Calculated properties

## AgCo/alumina gate stack
r2SCAN results
remark: a learned potential made the glass; this method failed a lab check: effective work function on HfO₂
effective work function: 4.083 eV

## crystalline Nb3TiN4/zirconia gate stack, with 4.5 O/nm² at the interface
r2SCAN results
remark: a learned potential made the glass; this method failed its lab check
effective work function: 4.689 eV

## crystalline HfTaC2/hafnium oxide gate stack, with 4.5 O/nm² at the interface
r2SCAN results
remark: a learned potential made the glass; this method failed its lab check
effective work function: 3.565 eV

## crystalline NbPt/alumina gate stack, with 2 O/nm² at the interface
r2SCAN results
remark: a learned potential made the glass; this method failed its lab check
effective work function: 4.602 eV

## rhodium/alumina gate stack
r2SCAN results
remark: a learned potential made the glass; this method failed a lab check: effective work function on HfO₂
effective work function: 4.894 eV

## crystalline Ir3Pt/hafnium oxide gate stack, with 4.5 O/nm² at the interface
r2SCAN results
remark: a learned potential made the glass; this method failed its lab check
effective work function: 5.709 eV

## crystalline Zr3Cd/alumina gate stack
r2SCAN results
remark: a learned potential made the glass; this method failed its lab check
effective work function: 3.537 eV

## crystalline PtRh/alumina gate stack, with 7 O/nm² at the interface
r2SCAN results
remark: a learned potential made the glass; this method failed its lab check
effective work function: 6.756 eV

## largely disordered HfIr on amorphous HfSiO4 with 7 O/nm² between them
r2SCAN results
remark: a learned potential made the glass; this method failed its lab check
effective work function: 4.220 eV

## HfV/alumina gate stack
r2SCAN results
remark: a learned potential made the glass; this method failed a lab check: effective work function on HfO₂
effective work function: 3.618 eV

## crystalline AlV/zirconia gate stack, with 7 O/nm² at the interface
r2SCAN results
remark: a learned potential made the glass; this method failed its lab check
effective work function: 3.898 eV

## crystalline NbRu/zirconia gate stack
r2SCAN results
remark: a learned potential made the glass; this method failed its lab check
effective work function: 4.026 eV

## MoTl on amorphous ZrO2
r2SCAN results
remark: a learned potential made the glass; this method failed a lab check: effective work function on HfO₂
effective work function: 4.021 eV

## largely disordered TaZn/hafnium oxide gate stack
r2SCAN results
remark: a learned potential made the glass; this method failed its lab check
effective work function: 3.743 eV

## NbOs/alumina gate stack
r2SCAN results
remark: a learned potential made the glass; this method failed a lab check: effective work function on HfO₂
effective work function: 4.319 eV

## crystalline Nb3HfC4/hafnium oxide gate stack, with 7 O/nm² at the interface
r2SCAN results
remark: a learned potential made the glass; this method failed its lab check
effective work function: 3.962 eV

## largely disordered Pt3Y/hafnium oxide gate stack, with 4.5 O/nm² at the interface
r2SCAN results
remark: a learned potential made the glass; this method failed its lab check
effective work function: 5.133 eV

## Bi3W/alumina gate stack
r2SCAN results
remark: a learned potential made the glass; this method failed a lab check: effective work function on HfO₂
effective work function: 4.249 eV

## crystalline Ti3ScN4/hafnium silicate gate stack
r2SCAN results
remark: a learned potential made the glass; this method failed its lab check
effective work function: 3.911 eV

## crystalline tantalum/alumina gate stack
r2SCAN results
remark: a learned potential made the glass; this method failed its lab check
effective work function: 3.829 eV

## crystalline Mo3AlN4/zirconia gate stack, with 7 O/nm² at the interface
r2SCAN results
remark: a learned potential made the glass; this method failed its lab check
effective work function: 4.950 eV

## PtY on amorphous ZrO2
r2SCAN results
remark: a learned potential made the glass; this method failed a lab check: effective work function on HfO₂
effective work function: 3.674 eV

## largely disordered strontium/hafnium silicate gate stack, with 7 O/nm² at the interface
r2SCAN results
remark: a learned potential made the glass; this method failed its lab check
effective work function: 3.532 eV

## crystalline HfAlC2 on amorphous Al2O3 with 7 O/nm² between them
r2SCAN results
remark: a learned potential made the glass; this method failed its lab check
effective work function: 5.135 eV